Computed values

Ca₂GaBiP (P2₁/m, no. 11) was studied in r2SCAN+rVV10, where its Ca 3d partial density of states at the Fermi level per eV per Ca atom equals 0.26, its Ga 4s partial density of states at the Fermi level per eV per Ga atom equals 0.097, its Ga 4p partial density of states at the Fermi level per eV per Ga atom equals 0.51, its Bi 6s partial density of states at the Fermi level per eV per Bi atom equals 0.020, its Bi 6p partial density of states at the Fermi level per eV per Bi atom equals 0.43 and its P 3p partial density of states at the Fermi level per eV per P atom equals 0.21.
ICl (iodine monochloride) (P2₁/c, no. 14) was studied in HSE06, where its computed smallest direct gap equals 2.46 eV, its computed Eg^SOC equals 2.20 eV and its computed minimum direct band gap with spin-orbit coupling equals 2.37 eV.
Y₄SbTe₃ (I4/mmm, no. 139) was studied in r2SCAN+rVV10, where its density of states at the Fermi energy equals 0.49 per eV per atom.
Within r²SCAN, Hf₄TlInC₂ (P-6m2, no. 187) is found to have a density of states at the Fermi level with spin-orbit coupling of 0.23 per eV per atom.
Within r2SCAN+U, Li3Cu3MnO8 (R-3m) is found to have a mean atoms-in-molecules (AIM) basin volume for Li of 3.0 Å^3, a mean atoms-in-molecules (AIM) basin volume for Cu of 7.7 Å^3, a mean atoms-in-molecules (AIM) basin volume for Mn of 6.4 Å^3 and a mean atoms-in-molecules (AIM) basin volume for O of 12.4 Å^3.
Ca₃EuBi₂O (I4mm, no. 107) was studied in HSE06, where its computed bandgap equals 1.11 eV.
CaLa2Rh2 (P4/mbm) was studied in r²SCAN, where its La 5d electron count per atom (filled states) equals 2.2, its occupied La 5d band center relative to the Fermi level equals -2.03 eV, its La 4f electron count per atom (filled states) equals 0.2, its occupied La 4f band center relative to the Fermi level equals -1.61 eV, its Rh 4d electron count per atom (filled states) equals 8.5 and its occupied Rh 4d band center relative to the Fermi level equals -2.03 eV.
C₁₃H₁₆N₂O₃ (P-1, no. 2) was studied in r2SCAN+rVV10, where its computed bandgap equals 3.26 eV.
FeV2O6 (C2/c) was studied in r2SCAN+U, where its DOS effective mass md* of the conduction band equals 13 m0, its effective density of states in the conduction band at room temperature equals 1.1e+21 cm⁻³, its gap to the next-higher conduction band in the same spin channel equals 0.00 eV, its hole effective mass equals 27 m0, its m*_DOS,h equals 14 m0 and its VB effective density of states at room temperature equals 1.3e+21 cm⁻³.
Within r²SCAN, Y₄NiRh (C2/c, no. 15) (remark: elastically unstable) is found to have a stiffness matrix element C11 of 89.5 GPa, a stiffness matrix element C12 of 43.3 GPa, a stiffness matrix element C13 of 41.8 GPa, a stiffness matrix element C22 of 82.1 GPa, a stiffness matrix element C23 of 42.8 GPa and a stiffness matrix element C33 of 109 GPa.
Y₂Au₃Zn₄Ga (P-4m2, no. 115) was studied in r²SCAN, where its real part of the relative permittivity at 633 nm equals -11 and its Im(ε) at 633 nm equals 9.6.
Within r²SCAN, Zr2Pd2Ag (P4/mbm) is found to have a colour parameter L* of 76, an a* value of -3, a b* (CIELAB color) of 2 and a C* (CIELAB color) of 3.